[transition-state theory on rev-vdW-DF2//r2SCAN+rVV10] Cu(111) (clean surface), reaction Hf(OiPr)4 → Hf(OiPr)3* + OiPr* (Hf(OiPr)4 = tetraisopropoxohafnium), lateral cell area 1.48 nm², under 10 Pa of gas (remark: this method missed its lab check on sticking probabilities; the product can fall back, so it assumes a further step that takes 1 s): log10 of the net rate per site in s⁻¹, ignoring competing reactions (150 °C) = -3.4, log10 of the net rate per site in s⁻¹, ignoring competing reactions (250 °C) = -5.2, log10 of the net rate per site in s⁻¹, ignoring competing reactions (350 °C) = -6.9, log10 of the net rate per site in s⁻¹, ignoring competing reactions (450 °C) = -8.0
[transition-state theory on ωB97M-V//r2SCAN+rVV10] amorphous HfO2 with 6.7 OH per nm², reaction [C2H3O2]* + HfCp2Me2 → Me* + [C2H3O2]Hf(C5H5)2Me* (HfCp2Me2 = bis(cyclopentadienyl)dimethylhafnium) at a full inhibitor layer of acetic acid (bound by AcOH + OH* → C2H3O2* + H2O; 6.7 per nm²), 1.19 nm² cell, gas at 10 Pa (remark: not checked against measurements; from a constrained structure, not a true saddle; one patch of a glass that a learned potential made; the product can fall back, so it assumes a further step that takes 1 s; with estimated vibrations): log10 of the net rate per site in s⁻¹, ignoring competing reactions (150 °C) = -26.0, log10 of the net rate per site in s⁻¹, ignoring competing reactions (250 °C) = -24.0, log10 of the net rate per site in s⁻¹, ignoring competing reactions (350 °C) = -22.7
[transition-state theory on optB88-vdW//r2SCAN+rVV10] Ru(0001) (clean surface), reaction CHO2* + H2O → HCOOH + OH* at a full inhibitor layer of HCOOH (bound by HCOOH → CHO2* + ½ H2; 7.6 per nm²), lateral cell area 1.57 nm², under 10 Pa of gas (remark: r2SCAN+rVV10 missed its lab check on layers' densities and losses; other bonds change too): log10 of the net rate per site in s⁻¹, ignoring competing reactions (150 °C) = -11.7, log10 of the net rate per site in s⁻¹, ignoring competing reactions (250 °C) = -9.5, log10 of the net rate per site in s⁻¹, ignoring competing reactions (350 °C) = -7.9, log10 of the net rate per site in s⁻¹, ignoring competing reactions (450 °C) = -6.7
[transition-state theory on r2SCAN+rVV10] bare W(110), reaction MoOF4 → MoF4* + O* at a full inhibitor layer of bis(dimethylamino)dimethylsilane (bound by SiMe2(NMe2)2 → SiC4H12N* + C2H6N*; 1.3 per nm²), less one molecule per cell,, 1.48 nm² cell, gas at 10 Pa (remark: not checked against measurements; with estimated vibrations): log10 of the net rate per site in s⁻¹, ignoring competing reactions (250 °C) = 4.2, log10 of the net rate per site in s⁻¹, ignoring competing reactions (400 °C) = 4.2, log10 of the net rate per site in s⁻¹, ignoring competing reactions (550 °C) = 4.1